{"formula": "α-GaN", "case": "Be_{Ga} defect, charge 0, spin 1/2, about C3v symmetry, nucleus: Ga with 4 N at 1.95 to 1.97 Å, 5.13 Å from the atom with the most spin, mean of 3 alike", "xc": "HSE06", "remark": "the isotropic part lacks core polarization", "Fermi contact term for ⁶⁹Ga [MHz]": -2.78, "anisotropic part (A∥ − a_iso)/2 of the ⁶⁹Ga hyperfine interaction [MHz]": 1.38}
{"formula": "β-Ga2O3", "case": "nearest-neighbor F_{O}–Li_{Ga} pair, charge +2, spin 3/2, on the Ga site with 4 O at a mean 1.84 Å and the O site with 4 Ga at a mean 2.01 Å, about Cs symmetry, nucleus: Ga with 6 O at 1.93 to 2.06 Å, 4.4 Å from the atom with the most spin, mean of 2 alike", "xc": "r2SCAN on HSE06 geometries", "remark": "the ground state is unsure; the isotropic part lacks core polarization; in a test radical the isotropic part was over 25% off the all-electron value", "Fermi contact term for ⁶⁹Ga [MHz]": -19.3, "anisotropic part (A∥ − a_iso)/2 of the ⁶⁹Ga hyperfine interaction [MHz]": -0.22}
{"formula": "zinc-blende GaP", "sg": "F-43m", "case": "Hf on Ga's site, charge -1, spin 1, about C3v symmetry, nucleus: Ga with 4 P at 2.34 to 2.37 Å, 3.89 Å from the atom with the most spin, mean of 6 alike", "xc": "DD-PBE0 on HSE06 geometries", "remark": "the isotropic part lacks core polarization", "Fermi contact term for ⁶⁹Ga [MHz]": 158, "anisotropic part (A∥ − a_iso)/2 of the ⁶⁹Ga hyperfine interaction [MHz]": 2.05}
{"formula": "wurtzite AlN", "case": "nearest-neighbor Ca_{Al}–Ga_{Al} pair, charge +1, spin 1, about C1 symmetry, nucleus: Ga with 4 N at 1.92 to 1.95 Å, part of the defect, 1.95 Å from the atom with the most spin", "xc": "DD-PBE0 on HSE06 geometries", "remark": "the isotropic part lacks core polarization", "Fermi contact term for ⁶⁹Ga [MHz]": -43.6, "anisotropic part (A∥ − a_iso)/2 of the ⁶⁹Ga hyperfine interaction [MHz]": 0.95}
{"formula": "zinc blende GaAs", "case": "Co_{i} defect, charge +1, spin 1, about Td symmetry, nucleus: Ga with 4 As at 2.41 to 2.49 Å and 1 Co at 2.57 Å, 2.57 Å from the atom with the most spin, mean of 4 alike", "xc": "DD-PBE0 on HSE06 geometries", "remark": "the isotropic part lacks core polarization", "Fermi contact term for ⁶⁹Ga [MHz]": -4.12, "anisotropic part (A∥ − a_iso)/2 of the ⁶⁹Ga hyperfine interaction [MHz]": -1.35}
{"formula": "α-Al2O3", "sg": "R-3c, no. 167", "case": "nearest-neighbor Ga_{Al}–La_{Al} pair, charge +1, spin 1/2, about C1 symmetry, nucleus: Ga with 5 O at 1.82 to 2.12 Å, part of the defect, 2.36 Å from the atom with the most spin", "xc": "DD-PBE0 on HSE06 geometries", "remark": "the isotropic part lacks core polarization", "Fermi contact term for ⁶⁹Ga [MHz]": -58.9, "anisotropic part (A∥ − a_iso)/2 of the ⁶⁹Ga hyperfine interaction [MHz]": -2.27}
{"formula": "InGaZnO4", "sg": "P2/m", "case": "Os on Ga's site, Ga and Zn ordered in rows, charge 0, spin 3/2, about Cs symmetry, nucleus: Ga with 5 O at 1.92 to 2.00 Å, 3.19 Å from the atom with the most spin", "xc": "r2SCAN on HSE06 geometries", "remark": "the isotropic part lacks core polarization; in a test radical the isotropic part was over 25% off the all-electron value", "Fermi contact term for ⁶⁹Ga [MHz]": -24.4, "anisotropic part (A∥ − a_iso)/2 of the ⁶⁹Ga hyperfine interaction [MHz]": 0.34}